According to r2SCAN+rVV10, the band of the rock of CH3 bonded to C (mixed with the wag of CH2 bonded to C and Si; C-C stretch of CH2 bonded to C and Si; the higher in wavenumber of 2 such; one mode per cell) at the reacting site after the step O-H* + Si(nPr)Cl3 → O-Si(nPr)Cl2* + HCl on α-cristobalite SiO2(101) with 4.9 single silanols per nm² (1.6 nm² cell) (remark: not checked against measurements; the product may have lower forms) has an IR intensity per cell with the field normal to the surface of 0.4 km/mol.

According to PBEsol, the band of the rock of SiH2 bonded to Cl and Si (mixed with the motion of the slab's own bonds; one mode per cell) at the reacting site before the step SiH2Cl* → SiH* + HCl(g) (at two bonded surface atoms (Si-SiH2Cl and Si-H)) on Si(110) slab with H atoms on the remaining surface sites (in-plane cell area of 1.3 nm²) (remark: not checked against measurements; rough, from few k-points) has an in-plane infrared intensity I_x + I_y per cell of 1.1 km/mol.